Computed values

crystal & symmetry & theory & result \\
\hline
PdCs$_{2}$Br$_{2}$F$_{4}$ & I4/mmm, No. 139 & r²SCAN+rVV10 & 2p orbital population per F atom (occupied states) 5.6; F 2p-band center vs. VBM (occupied states) -2.98 eV \\
K2ScSi4O10F & I4/m & DFT-r2SCAN & 2p orbital population per O atom (occupied states) 5.2; O 2p-band center vs. VBM (occupied states) -2.69 eV; 2p orbital population per F atom (occupied states) 5.6; F 2p-band center vs. VBM (occupied states) -3.38 eV \\
Cr$_{2}$Ba$_{2}$TlF$_{11}$ & I4/mmm, No. 139 & r²SCAN+U & 6s orbital population per Tl atom (occupied states) 2.0; Tl 6s-band center vs. VBM (occupied states) -2.42 eV; 6p orbital population per Tl atom (occupied states) 0.3; Tl 6p-band center vs. VBM (occupied states) -3.66 eV; 5p orbital population per Ba atom (occupied states) 5.9; Ba 5p-band center vs. VBM (occupied states) -10.49 eV \\
RaAsH & R3m, No. 160 & r²SCAN+rVV10 & 4s orbital population per As atom (occupied states) 1.7; As 4s-band center vs. VBM (occupied states) -9.66 eV; 4p orbital population per As atom (occupied states) 4.5; As 4p-band center vs. VBM (occupied states) -1.53 eV; 1s orbital population per H atom (occupied states) 1.0; H 1s-band center vs. VBM (occupied states) -5.88 eV \\
RbNa2NpO5 & Immm & DFT-r2SCAN & 2p orbital population per O atom (occupied states) 4.7; O 2p-band center vs. VBM (occupied states) -2.08 eV \\
CuKHF$_{6}$ & P1, No. 1 & DFT-r2SCAN & 2p orbital population per F atom (occupied states) 5.5; F 2p-band center vs. VBM (occupied states) -1.77 eV \\
Hg$_{3}$Cs$_{2}$Ge$_{2}$S$_{8}$ & P$\bar{1}$, No. 2 & r²SCAN+rVV10 & 5p orbital population per Cs atom (occupied states) 6.0; Cs 5p-band center vs. VBM (occupied states) -7.37 eV; 5d orbital population per Hg atom (occupied states) 9.9; Hg 5d-band center vs. VBM (occupied states) -6.22 eV; 4s orbital population per Ge atom (occupied states) 1.2; Ge 4s-band center vs. VBM (occupied states) -9.84 eV \\
Mn$_{2}$Na$_{3}$SbO$_{6}$ & C2/m, No. 12 & r²SCAN+U & 3d orbital population per Mn atom (occupied states) 5.2; Mn 3d-band center vs. VBM (occupied states) -2.47 eV; 5s orbital population per Sb atom (occupied states) 0.7; Sb 5s-band center vs. VBM (occupied states) -8.73 eV; 5p orbital population per Sb atom (occupied states) 1.1; Sb 5p-band center vs. VBM (occupied states) -5.65 eV \\
Zr$_{2}$CTe & R3m, No. 160 & DFT-r2SCAN & 4d orbital population per Zr atom (occupied states) 3.0; 2p orbital population per C atom (occupied states) 3.3; DOS-weighted average of E − E$_{F}$ over occupied C 2p states -3.47 eV; 5s orbital population per Te atom (occupied states) 1.7; DOS-weighted average of E − E$_{F}$ over occupied Te 5s states -12.58 eV; 5p orbital population per Te atom (occupied states) 4.4 \\
YbKO$_{2}$ & P6$_{3}$/mmc, No. 194 & DFT-r2SCAN & 2p orbital population per O atom (occupied states) 5.0; O 2p-band center vs. VBM (occupied states) -2.34 eV \\
FeRh2O6 & P-31m & r²SCAN+U & 3d orbital population per Fe atom (occupied states) 5.6; DOS-weighted average of E − E$_{F}$ over occupied Fe 3d states -6.66 eV; 4d orbital population per Rh atom (occupied states) 6.9; DOS-weighted average of E − E$_{F}$ over occupied Rh 4d states -3.81 eV; 2p orbital population per O atom (occupied states) 4.8; DOS-weighted average of E − E$_{F}$ over occupied O 2p states -3.96 eV \\
GaPt$_{6}$W & P4/mmm, No. 123 & DFT-r2SCAN & 4p orbital population per Ga atom (occupied states) 2.2; DOS-weighted average of E − E$_{F}$ over occupied Ga 4p states -5.20 eV \\
Ag$_{2}$CdC$_{2}$O$_{6}$ & R$\bar{3}$, No. 148 & DFT-r2SCAN & 4d orbital population per Ag atom (occupied states) 9.9; Ag 4d-band center vs. VBM (occupied states) -1.65 eV; 4d orbital population per Cd atom (occupied states) 10; Cd 4d-band center vs. VBM (occupied states) -6.91 eV; 2p orbital population per C atom (occupied states) 1.4; C 2p-band center vs. VBM (occupied states) -6.79 eV \\
TiFePtZn & F-43m & DFT-r2SCAN & 3d orbital population per Zn atom (occupied states) 9.9; DOS-weighted average of E − E$_{F}$ over occupied Zn 3d states -7.30 eV \\
AmPtSr$_{2}$O$_{6}$ & P2$_{1}$/c, No. 14 & DFT-r2SCAN & 2p orbital population per O atom (occupied states) 4.9; O 2p-band center vs. VBM (occupied states) -3.34 eV \\
Pt$_{2}$FeV$_{2}$ & C2/m, No. 12 & DFT-r2SCAN & 3d orbital population per V atom (occupied states) 3.9; DOS-weighted average of E − E$_{F}$ over occupied V 3d states -2.10 eV; 3d orbital population per Fe atom (occupied states) 6.6; DOS-weighted average of E − E$_{F}$ over occupied Fe 3d states -2.99 eV; 5d orbital population per Pt atom (occupied states) 8.9; DOS-weighted average of E − E$_{F}$ over occupied Pt 5d states -4.23 eV \\
TbCr$_{6}$Ge$_{6}$ & Amm2, no. 38 & DFT-r2SCAN & 5d orbital population per Tb atom (occupied states) 2.4; DOS-weighted average of E − E$_{F}$ over occupied Tb 5d states -3.25 eV; 3d orbital population per Cr atom (occupied states) 5.1; DOS-weighted average of E − E$_{F}$ over occupied Cr 3d states -2.41 eV; 4s orbital population per Ge atom (occupied states) 1.4; DOS-weighted average of E − E$_{F}$ over occupied Ge 4s states -9.09 eV \\
AlCdTlF$_{6}$ & Imma, No. 74 & DFT-r2SCAN & 6s orbital population per Tl atom (occupied states) 1.9; Tl 6s-band center vs. VBM (occupied states) -1.26 eV; 6p orbital population per Tl atom (occupied states) 0.3; Tl 6p-band center vs. VBM (occupied states) -2.42 eV; 4d orbital population per Cd atom (occupied states) 10; Cd 4d-band center vs. VBM (occupied states) -5.15 eV \\
CH$_{6}$CdCl$_{3}$N$_{3}$ & Pnma, No. 62 & r²SCAN+rVV10 & 4d orbital population per Cd atom (occupied states) 10; Cd 4d-band center vs. VBM (occupied states) -6.53 eV; 2p orbital population per C atom (occupied states) 1.8; C 2p-band center vs. VBM (occupied states) -5.91 eV; 2p orbital population per N atom (occupied states) 4.2; N 2p-band center vs. VBM (occupied states) -4.71 eV \\
SnHgBa & P6$_{3}$/mmc, No. 194 & DFT-r2SCAN & 5p orbital population per Sn atom (occupied states) 4.0; DOS-weighted average of E − E$_{F}$ over occupied Sn 5p states -1.91 eV \\
hilgardite-3A (Ca$_{2}$B$_{5}$O$_{9}$Cl·H$_{2}$O) & - & DFT-r2SCAN & 3p orbital population per Cl atom (occupied states) 5.7; Cl 3p-band center vs. VBM (occupied states) -1.48 eV \\
Ag$_{5}$CuPd$_{2}$ & Pbam, No. 55 & DFT-r2SCAN & 4d orbital population per Pd atom (occupied states) 9.6; DOS-weighted average of E − E$_{F}$ over occupied Pd 4d states -2.14 eV; 3d orbital population per Cu atom (occupied states) 9.8; DOS-weighted average of E − E$_{F}$ over occupied Cu 3d states -2.09 eV; 4d orbital population per Ag atom (occupied states) 9.9; DOS-weighted average of E − E$_{F}$ over occupied Ag 4d states -4.56 eV \\
Rh$_{3}$Ti$_{4}$ & R$\bar{3}$, No. 148 & DFT-r2SCAN & 3d orbital population per Ti atom (occupied states) 2.8; DOS-weighted average of E − E$_{F}$ over occupied Ti 3d states -2.29 eV; 4d orbital population per Rh atom (occupied states) 8.3; DOS-weighted average of E − E$_{F}$ over occupied Rh 4d states -3.66 eV \\
Ca2CeCl8 & C2/m & r²SCAN+rVV10 & 5d orbital population per Ce atom (occupied states) 1.9; 4f orbital population per Ce atom (occupied states) 1.0; Ce 4f-band center vs. VBM (occupied states) -1.45 eV; 3p orbital population per Cl atom (occupied states) 5.5; Cl 3p-band center vs. VBM (occupied states) -1.57 eV \\
Ba4InReO8 & Cmmm & DFT-r2SCAN & 5d orbital population per Re atom (occupied states) 4.3; Re 5d-band center vs. VBM (occupied states) -4.70 eV; 2p orbital population per O atom (occupied states) 5.1; O 2p-band center vs. VBM (occupied states) -3.78 eV \\
C$_{11}$H$_{8}$Fe$_{2}$O$_{7}$Te$_{2}$ & P$\bar{1}$, No. 2 & r²SCAN+rVV10 & 3d orbital population per Fe atom (occupied states) 6.9; Fe 3d-band center vs. VBM (occupied states) -1.74 eV; 1s orbital population per H atom (occupied states) 0.6; H 1s-band center vs. VBM (occupied states) -5.33 eV; 2p orbital population per C atom (occupied states) 2.5; C 2p-band center vs. VBM (occupied states) -5.41 eV \\
Ga$_{3}$IrY$_{2}$ & P6$_{3}$/mmc, No. 194 & DFT-r2SCAN & 4d orbital population per Y atom (occupied states) 2.1; DOS-weighted average of E − E$_{F}$ over occupied Y 4d states -2.73 eV; 5d orbital population per Ir atom (occupied states) 7.9; DOS-weighted average of E − E$_{F}$ over occupied Ir 5d states -3.23 eV; 4s orbital population per Ga atom (occupied states) 1.0; DOS-weighted average of E − E$_{F}$ over occupied Ga 4s states -7.26 eV \\
InZn$_{2}$Pd$_{2}$ & P4/mbm, No. 127 & DFT-r2SCAN & 5p orbital population per In atom (occupied states) 2.6; DOS-weighted average of E − E$_{F}$ over occupied In 5p states -3.75 eV \\
Ca5Mg2Al & Pbam & DFT-r2SCAN & 3p orbital population per Al atom (occupied states) 3.6; DOS-weighted average of E − E$_{F}$ over occupied Al 3p states -1.17 eV \\
C$_{12}$H$_{16}$GaNO$_{5}$W & P$\bar{1}$, No. 2 & r²SCAN+rVV10 & 4p orbital population per Ga atom (occupied states) 1.7; Ga 4p-band center vs. VBM (occupied states) -2.27 eV; 5d orbital population per W atom (occupied states) 5.2; W 5d-band center vs. VBM (occupied states) -2.03 eV; 2p orbital population per C atom (occupied states) 2.7; C 2p-band center vs. VBM (occupied states) -5.04 eV \\
Pd6Pt3Ga & P21/m & DFT-r2SCAN & 4d orbital population per Pd atom (occupied states) 9.3; DOS-weighted average of E − E$_{F}$ over occupied Pd 4d states -2.78 eV; 5d orbital population per Pt atom (occupied states) 9.0; DOS-weighted average of E − E$_{F}$ over occupied Pt 5d states -2.94 eV; 4s orbital population per Ga atom (occupied states) 1.1; DOS-weighted average of E − E$_{F}$ over occupied Ga 4s states -7.25 eV \\
TlGeVI6 & P312 & r²SCAN+U+rVV10 & 6s orbital population per Tl atom (occupied states) 1.9; Tl 6s-band center vs. VBM (occupied states) -4.27 eV; 6p orbital population per Tl atom (occupied states) 1.0; 4s orbital population per Ge atom (occupied states) 1.8; Ge 4s-band center vs. VBM (occupied states) -7.12 eV; 4p orbital population per Ge atom (occupied states) 2.0 \\